Computed values

[r²SCAN with spin–orbit coupling] Pd5FeTe (P4/mmm): orbital moments (spins along c, Fe) = 0.067 μB, orbital moments (spins along a, Fe) = 0.062 μB
[HSE06 with spin–orbit coupling] clinopyroxene ZnCaGe2O6, holes: highest power factor over relaxation time (300 K) = 10 ×10¹⁰ W/(m K² s), highest power factor over relaxation time (600 K) = 17 ×10¹⁰ W/(m K² s), highest power factor over relaxation time (900 K) = 18 ×10¹⁰ W/(m K² s)